Pu in Fddd, (001) surface, 10.5 Å film; r2SCAN+SOC; density of states within about 0.2 eV of the Fermi level: 2.337 states/eV per atom
Ba2CPNBr2 in Cm; DFT (PBEsol); hole mass (harmonic mean over directions): 1.812 m_e; shear modulus (Hill average): 8.68 GPa; Young's modulus (Hill average): 23.76 GPa; highest zone-centre vibration of the computed cell: 1873 cm⁻¹; Poisson's ratio (Hill average): 0.368; longitudinal speed of sound in a polycrystal: 3.233 km/s